corundum (Al2O3), carbon–yttrium defect pair (C_{O}–Y_{Al}), q = +1, S = 1/2, approximately C1 symmetry by PBEsol on HSE06 geometries (remark: a lower, rearranged state exists) → total spin population on the Al atoms 0.07 electrons, total spin population on the C atoms 0.65 electrons, total spin population on the O atoms 0.24 electrons, total spin population on the Y atoms 0.04 electrons
wurtzite AlN in P63mc, Ga on Al's site next to O on N's site, charge 0, spin 1/2, about Cs symmetry by r2SCAN on HSE06 geometries (remark: this charge is never the stable one) → total spin population on the Al atoms 0.14 electrons, total spin population on the Ga atoms 0.39 electrons, total spin population on the N atoms 0.32 electrons, total spin population on the O atoms 0.15 electrons